DFT results

Calculations on ZnMg₄CdSe₆ (space group P3m1) with HSE03 (remark: doubtful: it includes the strain energy of another functional's geometry) yield an E_mix (ref. CdZn₅Se₆ and CdMg₅Se₆, both P3m1) of 5.345 meV atom⁻¹.